Simulation summary

| crystal | method | remark | rate per path of hopping along the step's foot (25 °C) [s⁻¹] | rate per path of hopping along the step's foot (100 °C) [s⁻¹] | rate per path of hopping along the step's foot (250 °C) [s⁻¹] | rate per path of hopping along the step's foot (400 °C) [s⁻¹] |
|---|---|---|---|---|---|---|
| a single Pd adatom at an A step (with a square microfacet) of Ni(111) | transition-state theory on r2SCAN+rVV10 with RPBE's prefactor | this method missed its lab check on barriers | 51000 | 1.8e+06 | 1.1e+08 | 1.1e+09 |
| isolated In adatom at the A-type step (square microfacet) of Au(111) | transition-state theory on PBEsol with r2SCAN+rVV10's prefactor | the same calculation in r2SCAN+rVV10 missed its lab check on barriers | 1.8e+07 | 2e+08 | 3.1e+09 | 1.4e+10 |
| isolated Co adatom at the A-type step (square microfacet) of Pt(111) | transition-state theory on RPBE with PBEsol's prefactor | the same calculation in r2SCAN+rVV10 missed its lab check on barriers | 16 | 3500 | 1.6e+06 | 4.7e+07 |
| Al/Os(0001) (single adatom, B step, triangular microfacet) | transition-state theory on PBEsol with r2SCAN+rVV10's prefactor | the same calculation in r2SCAN+rVV10 missed its lab check on barriers | 2.6e+08 | 1.7e+09 | 1.4e+10 | 4.6e+10 |
| Ni monomer at a close-packed step on Rh(100) | transition-state theory on RPBE with PBEsol's prefactor | the same calculation in r2SCAN+rVV10 missed its lab check on barriers | 600 | 62000 | 1.2e+07 | 2.3e+08 |
| a single Bi adatom at a close-packed step of Cu(100) | transition-state theory on PBEsol with r2SCAN+rVV10's prefactor | the same calculation in r2SCAN+rVV10 missed its lab check on barriers | 1.4e+08 | 8.7e+08 | 7.3e+09 | 2.4e+10 |